Calculated properties

crystal, method, remark, result
P-6m2 NbN(10-10) on Pmn21 WTe2(001), r2SCAN+rVV10, -, work of separation 0.40 J/m²; shortest distance across 3.27 Å; contact potential 0.80 eV
BaI2(001) (Pnma) on top of CdTe(111)B (F-43m), r2SCAN+rVV10, -, work of separation 0.45 J/m²; shortest distance across 2.83 Å; interface dipole -1.62 eV
Sb(0001) on C-ended W2C(110) (ζ-Fe2N structure), r2SCAN+rVV10, -, work of separation 1.24 J/m²; contact angle 0 degrees; spacing 2.35 Å
FeNi3(110) (Pm-3m) on top of ZrO2(110) (Fm-3m), r2SCAN+rVV10, this method failed a lab check: work of separation, work of separation 2.66 J/m²
NaHoS2(10-14) (R-3m) on top of PtP2(100) (Pa-3), r2SCAN+rVV10, -, work of separation 0.78 J/m²; shortest distance across 2.23 Å; interface dipole -2.16 eV
CsCl(110) (Pm-3m) on top of Sb2Se3(100) (Pnma), r2SCAN+rVV10, -, work of separation 0.26 J/m²; shortest distance across 3.40 Å; interface dipole -0.73 eV
TmTl(100) (Pm-3m) on top of YB4(001) (P4/mbm), r2SCAN+rVV10, -, work of separation 6.11 J/m²; shortest distance across 2.54 Å; contact potential -1.24 eV
Ti(0001) (P63/mmc) on top of Cu2O(111) (Pn-3m), r2SCAN+rVV10, this method failed a lab check: work of separation, work of separation 5.60 J/m²